DFT results

* the reaction Ti(N(CH3)2)2(Cp)* → Ti(N(CH3)2)(Cp)* + N(CH3)2* on Al-terminated γ-TiAl(110): optB88-vdW//rev-vdW-DF2 (remark: this method puts whole depositions too far uphill) Δ_rE for separately adsorbed species -0.28 eV
* SiOCH, modeled as methylated amorphous SiO2 with 2.8 Si-CH3 and 1.4 OH per nm², reaction O-H* + Hf(MeCp)2Me(OMe) → O-Hf(MeCp)2(OMe)* + CH4 (Hf(MeCp)2Me(OMe) = methoxo(methyl)bis(methylcyclopentadienyl)hafnium), 1.45 nm² surface unit cell: HSE06-D3(BJ)//r²SCAN+rVV10 (remark: not checked against measurements; one patch of a glass that a learned potential made; the slab may have a lower form) reaction energy to the adsorbed products, relative to the separated reactants -2.78 eV, overall reaction energy, separated reactants to separated products -2.59 eV, reaction energy for desorption of the gaseous product 0.19 eV
* the reaction Ir(CH2CHCHCH2)(Cp)* + O* → Ir(CH2CHCHCH2)* + cyclo[CH(O)CHCHCHCH]* on Ir(111): rev-vdW-DF2 (remark: this method puts whole depositions too far uphill) Δ_rE for separately adsorbed species -2.54 eV
* reaction Co(iPr-amd)2* → Co(iPr-amd)* + iPr-amd* on Co/Si-terminated CoSi(100), iPr-amd: N,N'-diisopropylacetamidinate: optB88-vdW//rev-vdW-DF2 (remark: this method puts whole depositions too far uphill; close to its periodic image, so may depend on the cell's size) Δ_rE for separately adsorbed species -0.78 eV
* surface reaction MoO(NH2)Cl3(ads) + H(ads) → MoO(NH2)Cl2(ads) + HCl(ads) on Mo/N-terminated β-Mo2N(001): rev-vdW-DF2 (remark: this method puts whole depositions too far uphill) Δ_rE for separately adsorbed species 1.15 eV
* bare (0001) face of ruthenium, reaction [C2H5S]* + HfCl4 → Cl* + [C2H5S]HfCl3 at a full inhibitor layer of ethanethiol (bound by EtSH → C2H5S* + ½ H2; 6.3 per nm²), less one molecule per cell,, 1.57 nm² surface unit cell: r²SCAN+rVV10 (remark: not checked against measurements) overall reaction energy, separated reactants to separated products 1.35 eV
* reaction Al(CH3)2Cl2* + TaCl4* → Ta(CH3)Cl4* + Al(CH3)Cl2* on the Al-terminated Al3Ta(110) surface: RPBE//rev-vdW-DF2 (remark: this method puts whole depositions too far uphill; the program warned about an electronic state) Δ_rE for separately adsorbed species 0.58 eV
* reaction (EtCp)* → cyclo[C(CHCH3)CHCHCHCH]* + H* on Al/Co-terminated CoAl(110): r²SCAN+rVV10//rev-vdW-DF2 (remark: not checked against measurements; the slab's lower magnetic state isn't used) Δ_rE for separately adsorbed species -0.66 eV
* bond-breaking step HCOOH* → CHOH* + oxygen adatom on rhodium (111) with a preadsorbed CO density of 9.9 nm⁻², 1.01 nm² surface supercell: optB88-vdW//rev-vdW-DF2 (remark: not checked against measurements) Δ_rE for separately adsorbed species 1.09 eV
* bare Mo(110), reaction Ru(tmm)(CO)3 → Ru(tmm)(CO)2* + CO* (Ru(tmm)(CO)3 = tricarbonyl(trimethylenemethane)ruthenium) at a full inhibitor layer of bis(dimethylamino)dimethylsilane (bound by SiMe2(NMe2)2 → SiC6H17N2* + ½ H2; 2.0 per nm²), less one molecule per cell,, 1.54 nm² cell: rev-vdW-DF2//r²SCAN+rVV10 (remark: not checked against measurements; the inhibitors move aside, over an unknown barrier) reaction energy to the adsorbed products, relative to the separated reactants -4.43 eV
* amorphous Si3N4 slab bearing 4.3 NH2 and 4.3 NH per square nanometer of surface, etch step (*N)3SiF + H2O(g) → (*N)2SiF(OH) + *NH (H2O breaking the Si-N back bond), Si center, neighbors before reaction F (1.61 Å), N (1.74 Å), N (1.74 Å) and N (1.75 Å), scission of the 1.74 Å bond, 1.16 nm² cell: r²SCAN+rVV10 (remark: not checked against measurements; its edge-sharing tetrahedra may be unusually reactive; one patch of a glass that a learned potential made; one site of one small amorphous model; the surface is metastable, as it has a lower form) E_rxn (product minus isolated reactants) -0.78 eV
* Ti(0001) with 3.4×10¹⁴ F/cm² on its terrace, etch step *TiF3 + *F → TiF4(g) (the Ti is an adatom, and takes F from the terrace), surface unit cell of 1.19 nm²: rev-vdW-DF2//r²SCAN+rVV10 (remark: not checked against measurements; its electronic state is in doubt; r2SCAN+rVV10's magnetism here may be an artefact) reaction energy to the separated products 4.24 eV, energy change of the surface reaction up to the adsorbed products, without desorption 0.30 eV, desorption energy of the gaseous reaction product 3.94 eV
* clean GaP(110) surface, reaction Si (adatom) + Ga (top layer) → Si (top layer) + Ga (adatom) (an adatom's exchange into the top layer), surface cell area 1.25 nm²: r²SCAN+rVV10 (remark: not checked against measurements) reaction energy -0.80 eV
* the reaction CH3N(C)CH2CH(CH3)O* + O* → CH3N(C)CH2CH(CH2)O* + OH* on Ni(111): r²SCAN+rVV10//rev-vdW-DF2 (remark: not checked against measurements) Δ_rE for separately adsorbed species 0.66 eV
* reaction Al(CH3)3* → Al(CH3)2* + CH3* on Al/Ni-terminated NiAl(110) precovered with 7.5 Cl per nm², 0.94 nm² surface supercell: RPBE//rev-vdW-DF2 (remark: this method puts whole depositions too far uphill; the layer rearranges into a higher form than its reference, and a lower one may exist) Δ_rE for separately adsorbed species 0.14 eV
* the reaction Ti(cyclo[CCHCHCHCHCH])* → Ti* + cyclo[CCHCHCHCHCH]* on Si-terminated C49-TiSi2(021) (axes a < c < b): RPBE//rev-vdW-DF2 (remark: this method puts whole depositions too far uphill) Δ_rE for separately adsorbed species 0.76 eV